Computed values

RPBE run on B3CoNb in Cmcm, #63, (131) slab finished: RPBE-calculated carbon adsorption energy ΔE_C* = 2.37 eV
r2SCAN, harmonic run on Li2TiN2 in P-3m1 finished: minimum optical phonon frequency at q = 0 (r2SCAN, imaginary given as negative) = 112 cm-1, ω_max(Γ) (r2SCAN, no LO-TO splitting) = 699 cm-1, ω_min at cell-doubling q-points (r2SCAN, negative if imaginary) = -142 cm-1, largest imaginary phonon frequency (r2SCAN, given as negative, 0 if none) = -142 cm-1, highest frequency in the r²SCAN phonon dispersion = 748 cm-1
DFT-r2SCAN run on Ba24Hf5O36Re in P-3, #147 (remark: the magnetic order is undecided) finished: net magnetization = 0.0 μ_B/atom
derived from a search for surface states (r2SCAN) run on Sc2TiO5 in Cmc21 (remark: may differ on a face or cut of like energy) finished: bulk bandgap retention at the surface with a semilocal functional = 92 %
DFT-r2SCAN run on KNaO3Te in P-3, #147, (0001) slab finished: IP = 4.0 eV
DFT-r2SCAN run on Sc2GeO5 in C2/c finished: modulus of rigidity (G) = 82 GPa, elastic modulus = 215 GPa
DFT-r2SCAN run on Ba2ZnUO6 in Fm-3m finished: incompressibility = 122 GPa
DFT-r2SCAN run on Cu2BeSnTe4 in I-4, neutral Cu vacancy, Cu-rich finished: formation enthalpy = 0.2 eV